Computed values

The neutral nickel vacancy (VNi) (4-fold site) in trinickel tetrasulfide (Ni<sub>3</sub>S<sub>4</sub>) (No. 141) (28-atom cell, S-rich growth conditions) was studied in PBEsol, where its E<sub>f</sub> equals 0.40 eV.